DFT results

At the r2SCAN level, Ba2TiOF6 in Cc shows a formation energy of -3.99 eV/atom. According to r2SCAN, NiCuBe2 intermetallic in Fm-3m has a formation energy of -0.26 eV/atom.